Simulation summary

free-standing HfO$_2$ slab (parent phase: tetragonal P42/nmc, orientation: (100), cation layers: 8), indexed on a 3.6 × 3.6 × 5.2 Å cell, with 1 × (O added as a peroxide) on each face per 37 Å² cell by r2SCAN+rVV10 (remark: not checked against measurements; it may have no barrier to the lower form; only metastable) → surface stress σ$_s$ parallel to the 5.16 Å side of the cell (+ tensile, − compressive) -0.04 N/m, surface stress perpendicular to the 5.16 Å cell edge (tensile positive) 5.48 N/m, surface shear stress magnitude along the 5.16 Å cell vector 0.06 N/m